Computed values

We ran r2SCAN on cubic Cs$_{4}$HgGa$_{12}$Sb$_{6}$P$_{4}$ (space group I$\bar{4}$3m, no. 217) (temperature: 300) and found that its four-phonon scattering rate of heat-carrying phonons normalized to their total rate at 300 K (Boltzmann equation, r2SCAN functional) is 8.7 %.

We ran r2SCAN on tetragonal Zn$_{3}$CoS$_{4}$ (space group I$\bar{4}$2m, no. 121) (temperature: 300) and found that its four-phonon scattering rate of heat-carrying phonons normalized to their total rate at 300 K (Boltzmann equation, r2SCAN functional) is 20.5 % and its phonon mean free path at which the normalized cumulative κ$_{L}$ reaches 0.5 (BTE with r2SCAN, T = 300 K) is 406.2 nm.

When Sr2EuMgSi2O8 (space group P21/c) (temperature: 300) is calculated with r2SCAN, the four-phonon scattering rate of heat-carrying phonons normalized to their total rate at 300 K (Boltzmann equation, r2SCAN functional) is 18.1 % and the phonon mean free path at which the normalized cumulative κ$_{L}$ reaches 0.5 (BTE with r2SCAN, T = 300 K) is 2.9 nm.

When tetragonal PaMnCSb (space group P4/nmm, no. 129) (temperature: 300) is calculated with r2SCAN, the four-phonon scattering rate of heat-carrying phonons normalized to their total rate at 300 K (Boltzmann equation, r2SCAN functional) is 7.4 % and the phonon mean free path at which the normalized cumulative κ$_{L}$ reaches 0.5 (BTE with r2SCAN, T = 300 K) is 29.5 nm.